First-principles data

ZnTe, start: r²SCAN by derived from G0W0@r²SCAN → theoretical mismatch between the G0W0 gap and 2.3 eV 0.35 eV